Calculated properties

[r2SCAN] orthorhombic MgSc₂Zn₈ (Immm): quadrupole coupling size (Mg) = 3.30 MHz, highest NQR line (Mg) = 0.957 MHz
[r2SCAN] tetragonal MoN₂Ti (P4/mmm): quadrupole coupling size (Mo) = 1.29 MHz, highest NQR line (Mo) = 0.388 MHz
[r2SCAN] MnCoAl5 (P4/mmm): quadrupole coupling size (Co) = 32.8 MHz, highest NQR line (Co) = 7.03 MHz
[r2SCAN] tetragonal Hf₃TaZn₂ (P4/mmm): quadrupole coupling size (Zn) = 0.574 MHz, highest NQR line (Zn) = 0.172 MHz
[r²SCAN+rVV10] monoclinic Cl₅LaZn (C2/c): quadrupole coupling size (Zn) = 3.27 MHz, highest NQR line (Zn) = 0.958 MHz
[r2SCAN] rhombohedral Ba₂CuIn₆Ni (R3̄m): quadrupole coupling size (Ni) = 7.74 MHz, highest NQR line (Ni) = 3.87 MHz, field gradient Vzz (Cu) = 1.04 ×10²¹ V/m², field gradient's asymmetry (Cu) = 0.00, quadrupole coupling size (Cu) = 5.55 MHz, highest NQR line (Cu) = 2.78 MHz
[r²SCAN+rVV10] tetragonal Cs₂I₇Pb₂Rb (I4/mmm): quadrupole coupling size (Rb) = 1.72 MHz, highest NQR line (Rb) = 0.859 MHz, field gradient Vzz (Pb) = -5.16 ×10²¹ V/m², field gradient's asymmetry (Pb) = 0.00
[r2SCAN] cubic NiPtV₆ (Pm3̄): quadrupole coupling size (Ni) = 1.07 MHz, highest NQR line (Ni) = 0.578 MHz
[r2SCAN] tetragonal Pd₂TaZn (P4/mmm): quadrupole coupling size (Pd) = 3.31 MHz, highest NQR line (Pd) = 0.994 MHz, field gradient Vzz (Zn) = -0.17 ×10²¹ V/m², field gradient's asymmetry (Zn) = 0.00, quadrupole coupling size (Zn) = 0.488 MHz, highest NQR line (Zn) = 0.146 MHz
[r²SCAN+rVV10] KLaTe4 (P4/nbm): quadrupole coupling size (La) = 8.99 MHz, highest NQR line (La) = 1.93 MHz, field gradient Vzz (Te) = 73.4 ×10²¹ V/m², field gradient's asymmetry (Te) = 0.14
[r2SCAN] monoclinic CoInS₃Ti (P2₁/m): quadrupole coupling size (In) = 124 MHz, highest NQR line (In) = 19.1 MHz, field gradient Vzz (Ti) = -2.00 ×10²¹ V/m², field gradient's asymmetry (Ti) = 0.24, quadrupole coupling size (Ti) = 12.0 MHz, highest NQR line (Ti) = 2.55 MHz
[r2SCAN] tetragonal ordered Hf₀.₈Zr₀.₂C (I4/m): quadrupole coupling size (Zr) = 3.14 MHz, highest NQR line (Zr) = 0.942 MHz